## Cu12Sb3AsS16(1 0 0) surface [No. 38]
r2SCAN results
surface energy γ: 0.33 J m-2

## Ga2IrBa6(0001) surface [No. 189]
r2SCAN results
surface energy γ: 0.36 J m-2

## Al2CuPN4(1 1 0) surface [No. 31]
r2SCAN results
surface energy γ: 1.82 J m-2

## Mg3In4 [Cmmm], (061) surface
r²SCAN+rVV10 results
surface energy γ: 0.66 J m-2

## Ti2SrBaO6(11-23) surface [No. 160]
r2SCAN results
surface energy γ: 1.14 J m-2

## CsCl-type CoHf(2 1 1) surface
r2SCAN results
surface energy γ: 2.46 J m-2

## RuNi4La(0 1 0) surface [No. 65]
r2SCAN results
surface energy γ: 1.90 J m-2

## Bi4Y5K4Se2(0001) surface [No. 164]
r²SCAN+rVV10 results
surface energy γ: 0.19 J m-2

## K2Pt3Ge4 [I4/mmm], (001) surface
r²SCAN+rVV10 results
surface energy γ: 0.26 J m-2

## TiV4Ag [P4/nmm], (001) surface
r2SCAN results
surface energy γ: 0.97 J m-2

## Ga2Li3N3(20-21) surface [No. 186]
r2SCAN results
remark: may be polar
surface energy γ: 1.22 J m-2

## CoBe12 [I4/mmm], (310) surface, no spin
r2SCAN results
surface energy γ: 1.89 J m-2